Simulation summary

1. Ag4TeSe5 (P-1): r²SCAN+rVV10 computed bandgap 0.11 eV